Simulation summary

Calculations on Ba2ZnO2Br2 (space group C2/m) with hybrid DFT (HSE06) yield an electron effective mass of 0.38 mₑ.
With r2SCAN+D3(BJ), we obtain for BaSc2HfO6 (space group R3) an electron effective mass of 2.17 mₑ.
Calculations on Mg3CdTeS3 (space group R3m) with DFT (LDA) yield an electron effective mass of 0.23 mₑ.
Calculations on AgAl2AsTe2 (space group I-4m2) with HLE17 yield an electron effective mass of 0.15 mₑ.
Calculations on RbCdP (space group P-6m2) with DFT (LDA) yield an electron effective mass of 0.06 mₑ.
Calculations on Mg4CdO5 (space group I4/m) with DFT-PBEsol yield an electron effective mass of 0.30 mₑ.
Calculations on ordered Mg0.5Zn0.5Se (space group I-42d) with DFT (r2SCAN) yield an electron effective mass of 0.18 mₑ.
With DFT-PBEsol, we obtain for RbTlBa2Br6 (space group R3) an electron effective mass of 1.25 mₑ.